Within ωB97M-V with measured sublimation enthalpies, the reaction Ru(PF3)5(g) + 3 CH3CH2I(g) + 15 H2(g) → Ru(s) + 3 C2H4(g) + 5 PH3(g) + 15 HF(g) + 3 HI(g) (remark: this method missed its lab check) is found to have a ΔH_rxn(298 K) of 12.34 eV.

the reaction NbH3Cp2(g) + 4 SiH4(g) → NbSi2(s) + 2 cyclo[CH(SiH3)CHCHCHCH](g) + 13/2 H2(g) was studied in CCSD(T) with measured sublimation enthalpies and rev-vdW-DF2's formation energy of the solid, where its ΔH_rxn(298 K) equals -1.09 eV.

the reaction Co(iPr-dad)2(g) + Si2H6(g) → CoSi2(s) + 8/3 CH3CCH(g) + 2 CH3CN(g) + C2H4(g) + 2 HCN(g) + 23/3 H2(g) (iPr-dad: 1,4-diisopropyl-1,4-diazabutadiene) was studied in ωB97M(2) with measured sublimation enthalpies and rev-vdW-DF2's formation energy of the solid (remark: the same calculation in ωB97M-V missed its lab check), where its ΔH_rxn(298 K) equals 8.41 eV.

Within CCSD(T) with measured sublimation enthalpies, the reaction Mo(N(CH3)2)4(g) + 3 Zn(C2H5)2(g) → Mo(s) + 3 Zn(g) + HN(CH3)2(g) + 15/2 C2H4(g) + 3 HCN(g) + 7 H2(g) is found to have a ΔH_rxn(298 K) of 9.81 eV.

Within ωB97M-V with measured sublimation enthalpies and rev-vdW-DF2's formation energy of the solid, the reaction 14 Al(CH3)2Cl(g) + TiI4(g) → Al3Ti(s) + 7 Al(CH3)Cl2(g) + 4 AlI(g) + 21 CH3(g) (remark: this method missed its lab check) is found to have a ΔH_rxn(298 K) of 41.73 eV.

Within CCSD(T) with measured sublimation enthalpies, the reaction Ir(EtCp)(CO)2(g) → Ir(s) + cyclo[C(CHCH3)CHCHCHCH](g) + 2 CO(g) + 1/2 H2(g) is found to have a ΔH_rxn(298 K) of 2.09 eV.

Within ωB97M(2) with measured sublimation enthalpies, the reaction 1/2 [RhCl3]2(g) + 3 SiH2Cl2(g) → Rh(s) + 3 SiHCl3(g) + 3/2 H2(g) (remark: the same calculation in ωB97M-V missed its lab check) is found to have a ΔH_rxn(298 K) of -4.74 eV.

Within ωB97M-V with measured sublimation enthalpies and rev-vdW-DF2's formation energy of the solid, the reaction Ru(acac)3(g) + Al(CH3)3(g) → RuAl(s) + Hacac(g) + 3/2 CH3CCC(CH3)O(g) + CH3CHO(g) + 3/2 CO(g) + 1/2 H2(g) + 2 CH4(g) (Hacac: acetylacetone (enol), acac: acetylacetonate) (remark: this method missed its lab check) is found to have a ΔH_rxn(298 K) of 1.89 eV.

the reaction TiI₄(gas) + 4 SiH₂Cl₂(gas) ⟶ TiSi₂(solid) + 2 SiCl₂(gas) + 4 HCl(gas) + 4 HI(gas) was studied in CCSD(T) with measured sublimation enthalpies and rev-vdW-DF2's formation energy of the solid, where its ΔH_rxn(298 K) equals 8.00 eV.

Within CCSD(T) with measured sublimation enthalpies and rev-vdW-DF2's formation energy of the solid, the reaction Pt(CH3)2(CO)2(g) + 2 SiH3Cl(g) → PtSi(s) + SiCl2(g) + 2 CO(g) + 3 H2(g) + 2 CH3(g) is found to have a ΔH_rxn(298 K) of 2.99 eV.

the reaction 2 MoOCl4(g) + 14/3 SiH3Cl(g) → MoSi2(s) + MoO2Cl2(g) + 8/3 SiCl4(g) + 7 H2(g) was studied in CCSD(T) with measured sublimation enthalpies and rev-vdW-DF2's formation energy of the solid, where its ΔH_rxn(298 K) equals -7.97 eV.

the reaction NiCp2(g) + Si2H6(g) → NiSi2(s) + 2 CpH(g) + 2 H2(g) was studied in ωB97M(2) with measured sublimation enthalpies and rev-vdW-DF2's formation energy of the solid (remark: the same calculation in ωB97M-V missed its lab check), where its ΔH_rxn(298 K) equals -1.44 eV.

the reaction Ru(acac)2(CO)2(g) + 3/2 SiH3Cl(g) → RuSi(s) + 4/5 CH2CCCCH2(g) + 1/2 SiHCl3(g) + 2 CH3CHO(g) + 4 CO(g) + 17/5 H2(g) (acac: acetylacetonate) was studied in CCSD(T) with measured sublimation enthalpies and rev-vdW-DF2's formation energy of the solid, where its ΔH_rxn(298 K) equals 5.38 eV.

the reaction 3 Ir(acac)3(g) + 5 SiH3N(CH3)2(g) → Ir3Si5(s) + 9 CH3CHCH2(g) + 9 CH2CO(g) + 1/4 C2H4(g) + 9/2 CO2(g) + 5 HCN(g) + 15 H2(g) (acac: acetylacetonate) was studied in ωB97M-V with measured sublimation enthalpies and rev-vdW-DF2's formation energy of the solid (remark: this method missed its lab check), where its ΔH_rxn(298 K) equals 16.89 eV.